Within GGA-PBEsol, Bi2HfBa (space group #166) is found to have a formation energy per atom of -0.5 eV per atom.
Within HSE, Ba2ScTiO6 (space group Fm-3m) (remark: doubtful: it includes the strain energy of another functional's geometry) is found to have a formation energy per atom of -3.0 eV per atom.
Within PBEsol+D3(BJ), LuFClI (space group #160) is found to have a formation energy per atom of -2.8 eV per atom.
ZrSiCSn (space group #156) was studied in r²SCAN, where its formation energy per atom equals 0.5 eV per atom.